Q: What does r²SCAN give for monoclinic Sc6TeSe2S3 (C2/m) (remark: metallic, and in good metals electrons carry most of the heat)?
A: The Pugh ratio (K/G) is 1.85, the longitudinal elastic wave velocity (vl) is 5.87 km s⁻¹, the shear-wave speed cs is 3.29 km s⁻¹, the vm is 3.67 km s⁻¹, the characteristic Debye temperature Θ is 403 K and the minimum lattice thermal conductivity is 0.95 W/(m K).